DFT results

An In atom (bonded to 5 O; 3.20 Å from the defect) at interstitial H (charge -1; as H on metal; nearest metals Zn at 1.6 Å, Zn at 1.7 Å, In at 3.2 Å, In at 3.2 Å and Ga at 3.3 Å) in InGaZnO<sub>4</sub> (amorphous) was studied in LAK on r2SCAN geometries (remark: such values missed their lab check, which had only other elements; a learned potential made the glass; usually not the lowest form at this charge), where its quadrupole coupling C_Q of ¹¹⁵In equals -141 MHz.

Within r2SCAN+rVV10, a Hf atom (in Cl2HHfO; bonded to O and 2 Cl, and to 2 O of the surface) of the adsorbed product of the step O-HfCl3* + H2O → O-HfCl2(OH)* + HCl (earlier: HfCl4 binds at O-H and loses Cl as HCl) on silanol-terminated SiO<sub>2</sub> (α-cristobalite, (101) face) with 4.9 single ≡Si–OH sites per nm² (adsorbate coverage of 0.61 per nm²) (remark: the product may have lower forms) is found to have a bond length Hf-O of 1.99 Å, a shortest bond length Hf-Cl of 2.34 Å, a longest bond length Hf-Cl of 2.39 Å, a shortest bond length Hf-O (to the surface) of 1.92 Å, a longest bond length Hf-O (to the surface) of 2.32 Å and a height above the adsorbate-free surface's top heavy atom of 1.2 Å.